Simulation summary

cubic TiC (space group Fm-3m), Au impurity, element-rich limits at μ_i = μ_i(pure element) or where a vacancy formation energy reaches zero, other compounds neglected
functional: PBEsol on r2SCAN geometries
remark: the same calculation in r2SCAN missed its lab check
equilibrium E_a for C-vacancy-assisted diffusion from the ground-state site, Ti-rich: 2.92 eV
equilibrium activation energy Q for diffusion via C vacancies in the C-rich limit, measured from its lowest-energy site: 3.59 eV

cubic TaC (space group Fm-3m), Mn impurity, element-rich limits at μ_i = μ_i(pure element) or where a vacancy formation energy reaches zero, other compounds neglected
functional: PBEsol on r2SCAN geometries
remark: the same calculation in r2SCAN missed its lab check
equilibrium E_a for C-vacancy-assisted diffusion from the ground-state site, Ta-rich: 4.86 eV
equilibrium activation energy Q for diffusion via C vacancies in the C-rich limit, measured from its lowest-energy site: 6.14 eV